According to r²SCAN, a neutral silver vacancy (V_{Ag}) (site 3 of 3) in tetragonal Ag3Al5 intermetallic (P4mm) (32-atom supercell) has an electronic DOS in a window of about ±0.4 eV centered on the Fermi energy of 0.289 states/eV per atom.
According to HSE, monoclinic scandium gallium aluminum nitride (Sc3GaAl4N8) (Cm) has a theoretical widest DOS gap near the Fermi level E_F of 4.401 eV and a theoretical gap between the highest occupied and lowest unoccupied levels of 4.401 eV.
At the GGA-PBEsol level, a (010)-oriented surface of orthorhombic Y6PtZn5 intermetallic (Cmmm) (thickness t = 7.4 Å) shows an electronic DOS in a window of about ±0.2 eV centered on the Fermi energy of 0.948 states/eV per atom.
According to HSE, a (010)-oriented surface of orthorhombic CrRh2 intermetallic (Cmcm) (thickness t = 20.5 Å) (remark: doubtful: it includes the strain energy of another functional's geometry) has an E_surf of 3.07 J/m².
At the GGA-PBEsol level, triclinic GaB4As2P2Sb (P1) shows a formation energy per atom of -0.06 eV atom⁻¹.
According to r2SCAN+SOC, Bi substituting for Ir (12-fold site) in Ir3Si (I4/mcm) (1 in 24) has an electronic DOS in a window of about ±0.4 eV centered on the Fermi energy of 0.500 states/eV per atom.
At the rVV10 level, a neutral tin vacancy (V_{Sn}) (next to 2 S and 4 Se) in monoclinic Sn3PtS4Se4 (Pm) (24-atom supercell, referenced to the pure elements) shows an energy of formation of 3.22 eV.
At the GGA-PBEsol level, the (100) surface of orthorhombic LuFeO3 (Pnma) (11.0 Å film) shows an electronic DOS in a window of about ±0.2 eV centered on the Fermi energy of 0.490 states/eV per atom, a spin polarization near the Fermi level of -76.79 % and a maximum local spin moment of 2.874 Bohr magnetons.
According to WC, the (0001) surface of NiCu2 (P-3m1) (18.4 Å film) has a theoretical energy gap of 0.00 eV.
At the r²SCAN level, indium replacing antimony (In_{Sb}) in permingeatite (Cu3SbSe4) (1 out of 4) shows a cell length a of 5.647 Å, a length of lattice vector c of 11.29 Å, an average of the 4 shortest interatomic distances from the doping site of 2.594 Å and a ΔV/V (per-atom volumes) of -0.598 %.
According to PET-MAD-S 1.6 (machine-learned potential), Mg4In3 (P63/m) has a K_0 of 42 GPa.
According to r²SCAN, orthorhombic hafnium zirconium tantalum silicide (Hf2ZrTaSi2) (Fmm2) has a cell length a of 5.181 Å, a b-axis length of 9.045 Å, a length of lattice vector c of 9.207 Å, a density ρ of 10.55 g/cm3, a mean NN distance of 2.694 Å and a minimum nearest-neighbour distance of 2.591 Å.